Calculated properties

- AcTlI, V_I[0] in a sheet, cell size N_atoms = 24: DFT (PBEsol) calculated gap between filled and empty levels 0.072 eV
- Ga5Al3As6Sb2 (space group Pm, No. 6), Ga_Sb[0] (next to 1 Al and 3 Ga), cell size N_atoms = 32: N12 calculated gap between filled and empty levels 0.000 eV
- YCoF5 (space group C2/c, No. 15): SOGGA calculated gap between filled and empty levels 0.254 eV
- ZrSn3Se8 (space group P-1, No. 2), Cl_Se (site 1 of 4), 1 in every 16 substituted: hybrid DFT (HSE06) calculated gap between filled and empty levels 0.000 eV
- CsVS2O8 (space group P-3, No. 147), Cs_i[0], cell size N_atoms = 36: HISS calculated gap between filled and empty levels 0.056 eV, net spin moment of the cell 7 μB, largest spin moment on one atom 1.915 μB
- Si2SSe3 (space group Cm, No. 8), Sb_Se (site 3 of 3), 1 in every 18 substituted: DFT-LDA calculated gap between filled and empty levels 0.477 eV
- PbZrO3 (space group Imma), neutral O interstitial, 30-atom cell: HISS calculated gap between filled and empty levels 1.960 eV, net spin moment of the cell 2 μB, largest spin moment on one atom 1.310 μB
- Cu2CdGeTe4 (space group I-42m), Sb substituting for Cu, 1 in 8: revTPSS calculated gap between filled and empty levels 0.000 eV
- Nb6CS7 (space group P1, No. 1), near pair: hybrid DFT (HSE06) calculated gap between filled and empty levels 0.000 eV
- Ga4Se3S (space group C2/m), Bi substituting for S, 1 in 4: r2SCAN+D4 calculated gap between filled and empty levels 0.000 eV
- thortveitite (Sc2Si2O7), vanadium at the Si position, 1 in every 8 substituted: DFT (r2SCAN) calculated gap between filled and empty levels 0.855 eV
- InS (space group Pnnm), Ti substituting for In, 25% Ti: DFT (PBEsol) calculated gap between filled and empty levels 0.000 eV
- PtSSe (space group Cm, No. 8), I_Se (site 3 of 4), with 25% iodine: r2SCAN+D3(BJ) calculated gap between filled and empty levels 0.000 eV
- AgCuIn2Sn2S8 (space group Imm2), neutral Sn interstitial, 28-atom cell: hybrid DFT (HSE06) calculated gap between filled and empty levels 0.000 eV
- GeC (space group P2/m, No. 10), V_C[0] (site 2 of 2), cell size N_atoms = 32: HSE06+D3(BJ) (remark: doubtful: the moment doesn't fit the electron count, so bands are partly filled on this k-mesh) calculated gap between filled and empty levels 0.000 eV, net spin moment of the cell 1 μB, largest spin moment on one atom 0.324 μB
- Sn3Ge3Si (space group Cm, No. 8): HISS calculated gap between filled and empty levels 0.032 eV
- 2H-MoTe2 (space group P63/mmc, No. 194), Lu_Mo, 1 in every 8 substituted: r2SCAN+SOC calculated gap between filled and empty levels 0.000 eV
- W2SSe3 (space group Pmm2, No. 25), V_W[0] (site 3 of 4), cell size N_atoms = 24: HSE06+D3(BJ) (remark: doubtful: the moment doesn't fit the electron count, so bands are partly filled on this k-mesh) calculated gap between filled and empty levels 0.000 eV, net spin moment of the cell 1 μB, largest spin moment on one atom 0.227 μB
- LiSc2NbO6 (space group R3, No. 146), Mo_Nb, 1 in every 4 substituted: HISS calculated gap between filled and empty levels 2.764 eV, net spin moment of the cell 1 μB
- BeAg2GeSe4 (space group I-4), As substituting for Se, 1 in 16: PBEsol0 calculated gap between filled and empty levels 1.322 eV, net spin moment of the cell 1 μB, largest spin moment on one atom 0.266 μB
- InGa5As5Sb (space group Pm, No. 6), V_Ga[0] (site 5 of 5), cell size N_atoms = 24: DFT-LDA calculated gap between filled and empty levels 0.000 eV
- HP2-SiS2, Na_Si (site 3 of 3), 1 in every 12 substituted: DD-RSH-CAM calculated gap between filled and empty levels 2.490 eV, net spin moment of the cell 1 μB, largest spin moment on one atom 0.290 μB
- Sn3Ge3Si4 (space group Cm, No. 8), V_Ge[0] (next to 1 Ge, 1 Si and 2 Sn), cell size N_atoms = 30: DFT-LDA calculated gap between filled and empty levels 0.000 eV
- BaHfAs2O8 (space group C2/m), N substituting for O (site 2 of 3), 1 in 24: hybrid DFT (HSE06) calculated gap between filled and empty levels 2.859 eV, net spin moment of the cell 1 μB, largest spin moment on one atom 0.587 μB
- Rb2PuO2Cl4 (space group C2/m, No. 12): DFT (r2SCAN) calculated gap between filled and empty levels 1.331 eV
- CdZnIn4O8 (space group R3m, No. 160), V_In[0] (6-fold site), cell size N_atoms = 28: DSH calculated gap between filled and empty levels 2.141 eV, net spin moment of the cell 3 μB, largest spin moment on one atom 0.883 μB
- Mg2C3 (space group C2/m, No. 12), Au_Mg, 1 in every 16 substituted: hybrid DFT (HSE06) (remark: doubtful: a missing or small moment may come from starting with too little spin, or none) calculated gap between filled and empty levels 0.000 eV
- MgZn7O8 (space group I-42m), P substituting for O (next to 4 Zn), 1 in 16: hybrid DFT (HSE06) calculated gap between filled and empty levels 0.000 eV
- Pb4Se3Te (space group I4/mmm, No. 139), V_Se[0] (site 2 of 2), cell size N_atoms = 32: DFT (r2SCAN) calculated gap between filled and empty levels 0.000 eV
- In2Al3P5 (space group Cm, No. 8), In_P[0] (site 5 of 5), cell size N_atoms = 30: hybrid DFT (HSE06) calculated gap between filled and empty levels 0.395 eV, net spin moment of the cell 2 μB, largest spin moment on one atom 0.364 μB
- In3BAs2Sb2 (space group P1, No. 1), Ge_In (site 1 of 3), 1 in every 12 substituted: r2SCAN+rVV10 calculated gap between filled and empty levels 0.000 eV
- Cu3P2O8 (space group R3), Si substituting for P (site 2 of 2), 1 in 4: hybrid DFT (HSE06) (remark: not the ground state) calculated gap between filled and empty levels 0.417 eV, net spin moment of the cell 5 μB, largest spin moment on one atom 0.778 μB